First-principles data

Co1 Cu1 Ti2 (No. 123)
functional: r²SCAN
Ti 3d contribution to N(EF) in states per eV per Ti atom: 0.69
Co 3d contribution to N(EF) in states per eV per Co atom: 0.16
Cu 3d contribution to N(EF) in states per eV per Cu atom: 0.12

ordered Ca2Mg0.5Zn0.5 (No. 216)
functional: r²SCAN
density of states at the Fermi level: 0.81 per eV per atom